Compound; Space group; Method; Remark; Formation energy per atom [eV/atom]; expt.
CaLa₂AlO; #123; r2SCAN; -; -1.4; -
Ti₂Rh₂Co₃Ni; #69; LDA; doubtful: it includes the strain energy of another functional's geometry; -0.5; -
Cd4ZnS2Te3; R3m; PET-MAD-S 1.6 (machine-learned potential); -; -0.6; -
TiAl₂Si; #139; PBEsol; -; -0.4; -
K2PtCl6-type K₂RuBr₆; -; SevenNet-l3i5 (machine-learned potential); -; -1.1; -
HfTi2; P-62m; WC; doubtful: it includes the strain energy of another functional's geometry; 0.0; -
Pd₅CdP; #123; SevenNet-0 (machine-learned potential); -; -0.5; -
Al₂In₃Ga₃N₈; #156; SCAN; doubtful: it includes the strain energy of another functional's geometry; -0.6; -
Sr2Ca4Te3Se3; C2/m; MS0; -; -2.0; -
WTi2C2Si; P63/mmc; PBEsol; -; -0.7; -
CaAg₄P₂; #65; HSE06; -; -0.3; -
GeBi₂Te₄; #160; r2SCAN+rVV10; -; -0.2; GeBi2Te4 (R-3m): formation enthalpy = -149.8 kJ/mol (298 K, EMF)